| compound | symmetry | case | functional | remark | result |
|---|---|---|---|---|---|
| orthorhombic MgGeO2 | Cmc21, no. 36 | - | DFT-PBE | - | calculated direct band gap 2.390 eV |
| rhombohedral Si7C3 | R3m, no. 160 | +0.75% equibiaxial strain in (0001) | PET-OMAD-S (machine-learned potential) | - | V/N 13.5 A^3/atom |
| tetragonal TlCsF2 | P4/mmm, no. 123 | - | r²SCAN+D3(BJ) | - | calculated E_gap 3.37 eV |
| beta-AlGaO3 | - | strained +6.75% in shear between [001] and [010] | DFT (LDA) | - | mean nearest-neighbor separation 1.832 Å; smallest first-neighbour distance of aluminum 1.839 Å; first-shell Al bond distance (max.) 2.052 Å |
| orthorhombic MoW | Pmmm, no. 47 | ε_biax = -4.5% in the (100) plane, all other strains zero | PW91 | - | N(E) within ~0.2 eV of E_F 0.546 states/eV per atom |
| tetragonal PdPtFe3 | P4mm, no. 99 | - | DFT-PBE | doubtful: it includes the strain energy of another functional's geometry | E_f -0.07 eV atom⁻¹ |
| tetragonal Mg3F2Br4 | I4/mmm, no. 139 | -1.2% equibiaxial strain in (001) | RPBE | - | electron band mass 0.39 m₀ |
| monoclinic Al4Ga3YN8 | Cm, no. 8 | - | PBEsol0 | - | calculated direct band gap 4.563 eV |